Simulation summary

| Compound | Symmetry | System | Functional | Remark | Result | measured |
|---|---|---|---|---|---|---|
| tetragonal Fe6SnSi | P4/mmm | - | DFT (PBEsol) | - | mean density of states in a window of roughly ±0.4 eV centred on E_F 0.887 states/eV per atom; electron spin polarization in an energy window around E_F -15.17 %; largest local magnetic moment (spin contribution) 2.656 Bohr magnetons | - |
| tetragonal LaPd5P | P4/mmm | substitutional arsenic on the phosphorus site (As_P), 1 in 4 | HSE06 hybrid DFT | - | mean density of states in a window of roughly ±0.4 eV centred on E_F 0.306 states/eV per atom | - |
| TiIr6Rh | Fm-3m | - | r2SCAN meta-GGA | - | mean density of states in a window of roughly ±0.4 eV centred on E_F 0.801 states/eV per atom | - |
| tetragonal ErIr2Si2 | I4/mmm | substitutional rhodium on the iridium site (Rh_Ir), 25% Rh | r2SCAN meta-GGA | - | mean density of states in a window of roughly ±0.4 eV centred on E_F 0.661 states/eV per atom; electron spin polarization in an energy window around E_F -51.81 %; total spin moment m_s of the cell 5.659 Bohr magnetons; largest local magnetic moment (spin contribution) 2.849 Bohr magnetons | - |
| cubic Ba2ScPbO6 | Fm-3m | - | DFT (PBEsol) | - | mean density of states in a window of roughly ±0.4 eV centred on E_F 0.719 states/eV per atom | - |
| trigonal Ti3Ta4NbC4 | P3m1 | neutral antisite titanium on the tantalum sublattice (Ti_Ta) (site 3 of 4), 48-atom cell | DFT (PBEsol) | - | mean density of states in a window of roughly ±0.4 eV centred on E_F 0.689 states/eV per atom | - |
| tetragonal Zr2AgSe4 | I41/amd | substitutional lithium on the silver site (Li_Ag), 1 in 4 | HSE06 hybrid DFT | - | mean density of states in a window of roughly ±0.4 eV centred on E_F 0.375 states/eV per atom | - |
| monoclinic Zr4HfTaMo2C8 | C2/m | - | DFT-LDA | - | mean density of states in a window of roughly ±0.4 eV centred on E_F 0.346 states/eV per atom | - |
| cubic Ti4CO3 | Pm-3m | - | r2SCAN meta-GGA | - | mean density of states in a window of roughly ±0.4 eV centred on E_F 0.567 states/eV per atom | - |
| orthorhombic TaTi3Ru4Ni4Pt4 | Immm | - | DFT (PBEsol) | - | mean density of states in a window of roughly ±0.4 eV centred on E_F 0.864 states/eV per atom; energy of mixing ΔE_mix (reference states: TaRuNiPt and TiRuNiPt, both in space group Pmmm) -2.692 meV/atom | - |
| Ni (nickel) | - | - | DFT (PBEsol) | - | mean density of states in a window of roughly ±0.4 eV centred on E_F 1.506 states/eV per atom; electron spin polarization in an energy window around E_F -67.60 %; G_Hill 108.0 GPa; E_Hill 279.8 GPa; C11 318.1 GPa; C12 183.1 GPa | shear modulus 76 GPa (fcc), Young's modulus 214 GPa (293 K), C11 246.5 GPa (cubic, single crystal, 298 K), C12 154.9 GPa (fcc, 298 K) |
| orthorhombic V2TaNbO8 | Immm | - | SCAN+rVV10 | - | mean density of states in a window of roughly ±0.4 eV centred on E_F 0.351 states/eV per atom; electron spin polarization in an energy window around E_F 93.48 %; largest local magnetic moment (spin contribution) 1.805 Bohr magnetons | - |
| cubic Mg3Ni2Ga | Fd-3m | neutral gallium monovacancy (V_Ga), 24-atom cell | mTASK | - | mean density of states in a window of roughly ±0.4 eV centred on E_F 0.490 states/eV per atom | - |
| orthorhombic GdTi2Ir2 | Fmmm | - | r2SCAN meta-GGA | - | mean density of states in a window of roughly ±0.4 eV centred on E_F 0.785 states/eV per atom; electron spin polarization in an energy window around E_F 1.46 %; G_Hill 35.12 GPa; E_Hill 97.87 GPa; largest local magnetic moment (spin contribution) 7.314 Bohr magnetons; Poisson's ratio (Hill) 0.394 | - |
| rhombohedral TaS2 (tantalum disulphide) | R-3m | - | rev-vdW-DF2 | - | mean density of states in a window of roughly ±0.4 eV centred on E_F 0.473 states/eV per atom | - |
| A15 Cr3Pt | Pm-3n | - | vdW-DF-C09 | - | mean density of states in a window of roughly ±0.4 eV centred on E_F 1.342 states/eV per atom | - |
| tetragonal SrRuIrSi2 | I-4m2 | substitutional silver on the ruthenium site (Ag_Ru), 1 in 5 | r2SCAN+SOC | - | mean density of states in a window of roughly ±0.4 eV centred on E_F 0.353 states/eV per atom | - |
| cubic V6WGe | Pm-3 | - | DFT (PBEsol) | - | mean density of states in a window of roughly ±0.4 eV centred on E_F 0.925 states/eV per atom | - |
| AlB2-type NbB2 | P6/mmm | Al substituting for B, 2.78% Al | HSE06 hybrid DFT | - | mean density of states in a window of roughly ±0.4 eV centred on E_F 0.286 states/eV per atom | - |
| hexagonal ZnPbTi4N2 | P-6m2 | neutral nitrogen monovacancy (V_N), 32-atom cell | HISS | - | mean density of states in a window of roughly ±0.4 eV centred on E_F 0.443 states/eV per atom | - |
| tetragonal CrPd14Ga | P4/mmm | neutral antisite chromium on the palladium sublattice (Cr_Pd) (site 2 of 5), 32-atom cell | HSE06 hybrid DFT | - | mean density of states in a window of roughly ±0.4 eV centred on E_F 0.585 states/eV per atom; electron spin polarization in an energy window around E_F 45.55 %; largest local magnetic moment (spin contribution) 3.727 Bohr magnetons | - |
| YCu4P2 | P42/mnm | neutral P-on-Cu antisite, 28-atom cell | DFT-LDA | - | mean density of states in a window of roughly ±0.4 eV centred on E_F 0.259 states/eV per atom | - |
| NiPS | P21/c | - | DFT (PBEsol) | - | mean density of states in a window of roughly ±0.4 eV centred on E_F 0.553 states/eV per atom; G_Hill 59.35 GPa; E_Hill 155.9 GPa; Poisson's ratio (Hill) 0.314; aggregate compressional wave velocity V_P 6.746 km/s; transverse wave speed c_T in a polycrystalline solid 3.515 km/s | - |
| trigonal WTi5C4Si2 | P3m1 | neutral titanium monovacancy (V_Ti) (site 5 of 5), 48-atom cell | HISS | - | mean density of states in a window of roughly ±0.4 eV centred on E_F 0.250 states/eV per atom | - |
| trigonal Li3PrSb2 | P-3m1 | neutral lithium monovacancy (V_Li) (12-fold site), 36-atom cell | HSE06 hybrid DFT | doubtful: the run may have ended in a false, metastable or unconverged electronic or spin state | mean density of states in a window of roughly ±0.4 eV centred on E_F 0.495 states/eV per atom; electron spin polarization in an energy window around E_F 67.72 %; total spin moment m_s of the cell 12.03 Bohr magnetons; largest local magnetic moment (spin contribution) 2.227 Bohr magnetons | - |
| orthorhombic HfTi2Pt2NiAl3 | Amm2 | - | DFT (PBEsol) | - | mean density of states in a window of roughly ±0.4 eV centred on E_F 0.563 states/eV per atom; G_Hill 72.11 GPa; E_Hill 189.0 GPa; highest phonon frequency at q = 0 for the cell used in the calculation 345.5 cm^-1; Poisson's ratio (Hill) 0.311; aggregate compressional wave velocity V_P 5.233 km/s | - |
| orthorhombic TiIrGe | Pnma | - | DFT (PBEsol) | - | mean density of states in a window of roughly ±0.4 eV centred on E_F 0.676 states/eV per atom | - |
| Sr3Ga2As4 | C2/m | - | r2SCAN+SOC | - | mean density of states in a window of roughly ±0.4 eV centred on E_F 0.070 states/eV per atom | - |
| cubic MgIrRhAl | F-43m | neutral antisite iridium on the magnesium sublattice (Ir_Mg), 32-atom cell | r2SCAN+D3(BJ)-ATM | - | mean density of states in a window of roughly ±0.4 eV centred on E_F 0.345 states/eV per atom | - |
| monoclinic AgGa2Al3 | C2/m | - | HSE06 hybrid DFT | doubtful | mean density of states in a window of roughly ±0.4 eV centred on E_F 0.320 states/eV per atom | - |
| monoclinic BaYMnS4 | P21/m | - | DFT (PBEsol) | - | mean density of states in a window of roughly ±0.4 eV centred on E_F 0.272 states/eV per atom; electron spin polarization in an energy window around E_F 93.23 %; largest local magnetic moment (spin contribution) 3.135 Bohr magnetons | - |
| orthorhombic Zr2IBr5 | Amm2 | neutral bromine monovacancy (V_Br) (site 2 of 3), 32-atom cell | rVV10 | - | mean density of states in a window of roughly ±0.4 eV centred on E_F 0.711 states/eV per atom | - |